First-principles data

Hf2Ta3Rh in R-3m by DFT (LDA) (remark: doubtful: it includes the strain energy of another functional's geometry) => formation enthalpy -0.26 eV atom⁻¹
ordered V2In0.5Ga0.5 in C2/m by DFT-PBEsol => mean density of states in a window of roughly ±0.2 eV centred on EF 0.810 states/eV per atom, Hill shear modulus 90.81 GPa, Young's modulus E in the Hill approximation 228.6 GPa, Voigt-Reuss-Hill Poisson ratio ν_VRH 0.259, longitudinal sound velocity vl (polycrystalline) 6.139 km/s, transverse wave speed cT in a polycrystalline solid 3.503 km/s
CaGa2P2O7 in R32 by r2SCAN+D3(BJ) (remark: doubtful: it includes the strain energy of another functional's geometry) => formation enthalpy -2.20 eV atom⁻¹
corundum V2O3 in R-3c by PET-OMat-S (machine-learned potential) (remark: doubtful: it relaxed to a cell whose proportions differ from the given one's by over 8%; without LO-TO splitting) => highest Γ-point phonon frequency 659 1/cm
ordered Mg0.25Hg0.75Se0.25Te0.75 in R3m, (0001) biaxial strain, ε∥ = +1.6%, ε⊥ = 0 by SOGGA (remark: without LO-TO splitting) => highest Γ-point phonon frequency 248 1/cm
FrLiHgS2 in I-4m2, sheared by +0.75% between the [110] and [001] axes by DFT-PBEsol (remark: doubtful) => εs 13.8
CaMg2CdO4 in Cmmm, biaxially strained by +1.5% in the (001) plane by r2SCAN+D3(BJ)-ATM => volume per atom 11.8 Å³ per atom
AlB2-type ScB2 in P6/mmm by rVV10 (remark: without LO-TO splitting) => highest Γ-point phonon frequency 737 1/cm